First-principles data

Compound; Symmetry; Case; Method; Remark; Result
(110) Ti4MoNi surface; P4/mmm; 4.4 Å film; WC; -; average DOS within approximately ±0.2 eV of the Fermi level 1.335 states/eV per atom
(11-20) SnSi3C surface; R3m; 5.5 Å film; r²SCAN+SOC; -; average DOS within approximately ±0.2 eV of the Fermi level 0.233 states/eV per atom
SrMg5In2; Immm; -; PBEsol; doubtful: it relaxed to a cell whose proportions differ from the given one's by over 8%; average DOS within approximately ±0.4 eV of the Fermi level 0.401 states/eV per atom
MgCu2SbS4; I-42m; neutral vacant Mg site, 32-atom cell; r2SCAN; -; "average nearest-neighbor outward relaxation at the defect site -0.067 angstrom; greatest distance moved by any host atom 0.162 angstrom"
HfIr2Zn; Fm-3m; Al at the Zn position, 1 in 8; rev-vdW-DF2; doubtful: it includes the strain energy of another functional's geometry; ΔE_sub -0.89 eV
Li2In2SiS6; Cc; neutral In vacancy (site 2 of 2), 44-atom cell; HSE06; -; "average nearest-neighbor outward relaxation at the defect site -0.341 angstrom; greatest distance moved by any host atom 1.721 angstrom"
Na2B2Se7; P-1; neutral O interstitial defect, 44-atom cell, from the pure elements; r²SCAN+rVV10; doubtful: it includes the strain energy of another functional's geometry; E_f -1.46 eV
(10-10) TiNi2Si6 surface; P-3m1; 6.4 Å film; TM; -; workfunction 4.85 eV
Nb2Ni3Si; R-3m; neutral antisite Si on the Ni sublattice, 24-atom cell, from the pure elements; PBEsol; -; E_f -1.34 eV
zinc-blende ZnS; F-43m; Ni substituting for Zn, 1 in 16; LDA; -; "M_tot per cell 2 μB; largest on-site spin moment 1.205 μB"
Hf10In3Sb3; P-62m; Sn at the In position, 1 in 6; HSE06; -; ΔE_sub -0.52 eV
L12 VCo3; -; Cd at the Co position, 1 in 24; PBEsol; -; average DOS within approximately ±0.4 eV of the Fermi level 0.988 states/eV per atom
Sb4As2S3; C2/m; -; PBEsol; -; average DOS within approximately ±0.4 eV of the Fermi level 0.194 states/eV per atom
(100) Ti2Mo2N3 surface; I4/mmm; 4.2 Å film; vdW-DF3-opt1; -; workfunction 3.46 eV
MnIr5Sn6; P-31m; middle pair; MS2; -; "average DOS within approximately ±0.4 eV of the Fermi level 0.481 states/eV per atom; spin polarisation in the vicinity of the Fermi level -7.75 %; M_tot per cell 6.891 μB; largest on-site spin moment 3.595 μB"
K2CuP; Cmcm; neutral antisite P on the Cu sublattice, 32-atom cell; DD-RSH-CAM; -; "theoretical largest Eg near the Fermi energy 1.824 eV; theoretical E_gap (HOMO-LUMO) 1.824 eV"